Simulation summary

At the r2SCAN meta-GGA level, Y2Al3Si2 [C2/m] shows an imaginary dielectric function ε2 (interband only) at 0.5 eV of 34, an imaginary dielectric function ε2 (interband only) at 0.75 eV of 34, an imaginary dielectric function ε2 (interband only) at 1 eV of 33, an imaginary dielectric function ε2 (interband only) at 1.25 eV of 31, an imaginary dielectric function ε2 (interband only) at 1.5 eV of 29 and an imaginary dielectric function ε2 (interband only) at 2 eV of 28. According to r2SCAN meta-GGA, Sr2Zn3Al2 [C2/m] has an imaginary dielectric function ε2 (interband only) at 3 eV of 8.7 and an imaginary dielectric function ε2 (interband only) at 5 eV of 4.7. At the r2SCAN meta-GGA level, SrPd2As [Pnma] shows an imaginary dielectric function ε2 (interband only) at 0.5 eV of 27, an imaginary dielectric function ε2 (interband only) at 0.75 eV of 24, an imaginary dielectric function ε2 (interband only) at 1 eV of 16, an imaginary dielectric function ε2 (interband only) at 1.25 eV of 12, an imaginary dielectric function ε2 (interband only) at 1.5 eV of 12 and an imaginary dielectric function ε2 (interband only) at 2 eV of 14. At the r2SCAN meta-GGA level, BaRh2Zn3 [P6/mmm] shows an imaginary dielectric function ε2 (interband only) at 0.5 eV of 47, an imaginary dielectric function ε2 (interband only) at 0.75 eV of 35, an imaginary dielectric function ε2 (interband only) at 1 eV of 28, an imaginary dielectric function ε2 (interband only) at 1.25 eV of 27, an imaginary dielectric function ε2 (interband only) at 1.5 eV of 18 and an imaginary dielectric function ε2 (interband only) at 2 eV of 14. According to r2SCAN meta-GGA, ThIrGa [P-62m] has an imaginary dielectric function ε2 (interband only) at 3 eV of 17 and an imaginary dielectric function ε2 (interband only) at 5 eV of 15. According to r2SCAN meta-GGA, Zr3S [Cmcm] has an imaginary dielectric function ε2 (interband only) at 0.5 eV of 67, an imaginary dielectric function ε2 (interband only) at 0.75 eV of 47, an imaginary dielectric function ε2 (interband only) at 1 eV of 36, an imaginary dielectric function ε2 (interband only) at 1.25 eV of 33, an imaginary dielectric function ε2 (interband only) at 1.5 eV of 33 and an imaginary dielectric function ε2 (interband only) at 2 eV of 25. According to r2SCAN meta-GGA, MgTi4InC2 [P-6m2] has an imaginary dielectric function ε2 (interband only) at 0.5 eV of 34, an imaginary dielectric function ε2 (interband only) at 0.75 eV of 35, an imaginary dielectric function ε2 (interband only) at 1 eV of 27, an imaginary dielectric function ε2 (interband only) at 1.25 eV of 23, an imaginary dielectric function ε2 (interband only) at 1.5 eV of 16 and an imaginary dielectric function ε2 (interband only) at 2 eV of 17. According to r2SCAN meta-GGA, V6SiP [Pm-3] has an imaginary dielectric function ε2 (interband only) at 3 eV of 22 and an imaginary dielectric function ε2 (interband only) at 5 eV of 8.9. At the r2SCAN meta-GGA level, La3Pt7Ag2 [R-3m] shows an imaginary dielectric function ε2 (interband only) at 3 eV of 14 and an imaginary dielectric function ε2 (interband only) at 5 eV of 8.3. According to r2SCAN meta-GGA, Nb4GaB2P [P-6m2] has an imaginary dielectric function ε2 (interband only) at 0.5 eV of 51, an imaginary dielectric function ε2 (interband only) at 0.75 eV of 41, an imaginary dielectric function ε2 (interband only) at 1 eV of 30, an imaginary dielectric function ε2 (interband only) at 1.25 eV of 28, an imaginary dielectric function ε2 (interband only) at 1.5 eV of 24 and an imaginary dielectric function ε2 (interband only) at 2 eV of 20. At the r2SCAN meta-GGA level, Ta2VRh [Ama2] shows an imaginary dielectric function ε2 (interband only) at 3 eV of 15 and an imaginary dielectric function ε2 (interband only) at 5 eV of 13. At the r2SCAN meta-GGA level, Ba3Rh2Sn3 [Cmcm] shows an imaginary dielectric function ε2 (interband only) at 0.5 eV of 53, an imaginary dielectric function ε2 (interband only) at 0.75 eV of 37, an imaginary dielectric function ε2 (interband only) at 1 eV of 23, an imaginary dielectric function ε2 (interband only) at 1.25 eV of 17, an imaginary dielectric function ε2 (interband only) at 1.5 eV of 14 and an imaginary dielectric function ε2 (interband only) at 2 eV of 12. At the r2SCAN meta-GGA level, TiIr2 [C2/m] shows an imaginary dielectric function ε2 (interband only) at 3 eV of 31 and an imaginary dielectric function ε2 (interband only) at 5 eV of 11. At the r2SCAN meta-GGA level, La4AgZn [P4/mmm] shows an imaginary dielectric function ε2 (interband only) at 0.5 eV of 52, an imaginary dielectric function ε2 (interband only) at 0.75 eV of 43, an imaginary dielectric function ε2 (interband only) at 1 eV of 35, an imaginary dielectric function ε2 (interband only) at 1.25 eV of 31, an imaginary dielectric function ε2 (interband only) at 1.5 eV of 27 and an imaginary dielectric function ε2 (interband only) at 2 eV of 22. According to r2SCAN meta-GGA, Sc3RhIn2GaGe2 [Amm2] has an imaginary dielectric function ε2 (interband only) at 3 eV of 19 and an imaginary dielectric function ε2 (interband only) at 5 eV of 9.1. At the r2SCAN meta-GGA level, Sc6Ge2Te3Se [C2/m] shows an imaginary dielectric function ε2 (interband only) at 0.5 eV of 6.3, an imaginary dielectric function ε2 (interband only) at 0.75 eV of 3.5, an imaginary dielectric function ε2 (interband only) at 1 eV of 5.5, an imaginary dielectric function ε2 (interband only) at 1.25 eV of 9.8, an imaginary dielectric function ε2 (interband only) at 1.5 eV of 12 and an imaginary dielectric function ε2 (interband only) at 2 eV of 12. At the r2SCAN meta-GGA level, Zr6AuGa [Pm-3] shows an imaginary dielectric function ε2 (interband only) at 3 eV of 11 and an imaginary dielectric function ε2 (interband only) at 5 eV of 6.8. At the r2SCAN meta-GGA level, HoPd3S4 [Pm-3n] shows an imaginary dielectric function ε2 (interband only) at 0.5 eV of 23, an imaginary dielectric function ε2 (interband only) at 0.75 eV of 8.1, an imaginary dielectric function ε2 (interband only) at 1 eV of 2.5, an imaginary dielectric function ε2 (interband only) at 1.25 eV of 4.5, an imaginary dielectric function ε2 (interband only) at 1.5 eV of 6.0 and an imaginary dielectric function ε2 (interband only) at 2 eV of 15. At the r2SCAN meta-GGA level, Sc2PdGa3 [Fmmm] shows an imaginary dielectric function ε2 (interband only) at 0.5 eV of 43, an imaginary dielectric function ε2 (interband only) at 0.75 eV of 17, an imaginary dielectric function ε2 (interband only) at 1 eV of 14, an imaginary dielectric function ε2 (interband only) at 1.25 eV of 22, an imaginary dielectric function ε2 (interband only) at 1.5 eV of 23 and an imaginary dielectric function ε2 (interband only) at 2 eV of 18. According to r2SCAN meta-GGA, Sc4CSe2S [P2/m] has an imaginary dielectric function ε2 (interband only) at 3 eV of 6.2 and an imaginary dielectric function ε2 (interband only) at 5 eV of 10. At the r2SCAN meta-GGA level, Pt9CuSn2 [P4/mmm] shows an imaginary dielectric function ε2 (interband only) at 3 eV of 18 and an imaginary dielectric function ε2 (interband only) at 5 eV of 6.5. According to r2SCAN meta-GGA, Hf5Sn2C3 [R-3m] has an imaginary dielectric function ε2 (interband only) at 3 eV of 14 and an imaginary dielectric function ε2 (interband only) at 5 eV of 9.9. According to r2SCAN meta-GGA, MnCo [Imma] has an imaginary dielectric function ε2 (interband only) at 0.5 eV of 28, an imaginary dielectric function ε2 (interband only) at 0.75 eV of 30, an imaginary dielectric function ε2 (interband only) at 1 eV of 23, an imaginary dielectric function ε2 (interband only) at 1.25 eV of 19, an imaginary dielectric function ε2 (interband only) at 1.5 eV of 16 and an imaginary dielectric function ε2 (interband only) at 2 eV of 15. At the r2SCAN+rVV10 level, BaPdBi [P-6m2] shows an imaginary dielectric function ε2 (interband only) at 3 eV of 5.1 and an imaginary dielectric function ε2 (interband only) at 5 eV of 5.1. According to r2SCAN meta-GGA, full-Heusler Ru2VGe has an imaginary dielectric function ε2 (interband only) at 0.5 eV of 14, an imaginary dielectric function ε2 (interband only) at 0.75 eV of 11, an imaginary dielectric function ε2 (interband only) at 1 eV of 9.4, an imaginary dielectric function ε2 (interband only) at 1.25 eV of 9.8, an imaginary dielectric function ε2 (interband only) at 1.5 eV of 14 and an imaginary dielectric function ε2 (interband only) at 2 eV of 26. According to r2SCAN meta-GGA, TiFe2Zn [P4/mmm] has an imaginary dielectric function ε2 (interband only) at 3 eV of 17 and an imaginary dielectric function ε2 (interband only) at 5 eV of 5.3. According to r2SCAN meta-GGA, BaMgIn2Ga2 [P-3m1] has an imaginary dielectric function ε2 (interband only) at 3 eV of 10 and an imaginary dielectric function ε2 (interband only) at 5 eV of 5.1. According to r2SCAN meta-GGA, Hf3Co2Rh [P4/mmm] has an imaginary dielectric function ε2 (interband only) at 3 eV of 16 and an imaginary dielectric function ε2 (interband only) at 5 eV of 13. At the r2SCAN meta-GGA level, Ti2Ni2Zn3 [R-3m] shows an imaginary dielectric function ε2 (interband only) at 0.5 eV of 51, an imaginary dielectric function ε2 (interband only) at 0.75 eV of 33, an imaginary dielectric function ε2 (interband only) at 1 eV of 35, an imaginary dielectric function ε2 (interband only) at 1.25 eV of 36, an imaginary dielectric function ε2 (interband only) at 1.5 eV of 31 and an imaginary dielectric function ε2 (interband only) at 2 eV of 22. At the r2SCAN meta-GGA level, Mg2HfZr2 [I4/mmm] shows an imaginary dielectric function ε2 (interband only) at 3 eV of 15 and an imaginary dielectric function ε2 (interband only) at 5 eV of 4.4. At the r2SCAN meta-GGA level, SrAcB12 [Fm-3m] shows an imaginary dielectric function ε2 (interband only) at 3 eV of 4.4 and an imaginary dielectric function ε2 (interband only) at 5 eV of 7.6. According to r2SCAN meta-GGA, NaTcRhP2 [I-4m2] has an imaginary dielectric function ε2 (interband only) at 0.5 eV of 37, an imaginary dielectric function ε2 (interband only) at 0.75 eV of 17, an imaginary dielectric function ε2 (interband only) at 1 eV of 12, an imaginary dielectric function ε2 (interband only) at 1.25 eV of 14, an imaginary dielectric function ε2 (interband only) at 1.5 eV of 17 and an imaginary dielectric function ε2 (interband only) at 2 eV of 17.